Formula  Symmetry  Case  Method  Remark  Effective mass of electrons [m_0]
ordered W₀.₂₅Mo₀.₇₅Se₁.₅Te₀.₅  P3m1, #156  under uniaxial strain of +1% in the [11̄00] direction  rev-vdW-DF2  doubtful  0.58
ordered TiSn₀.₅Si₀.₅O₄  Pmmm, #47  -  GLLB-SC  -  1.00